DFT results

PBEsol run on NbWMo2Ru2Al2 (P-4m2), zinc substitutional on aluminum (site 1 of 2), 25% Zn-doped finished: electronic DOS in a window of about ±0.4 eV centered on the Fermi energy = 0.929 states/eV per atom
PBEsol run on MgCdZn2O4 (Cm), (010) surface, thickness t = 5.0 Å finished: surface energy γ = 1.0 J m-2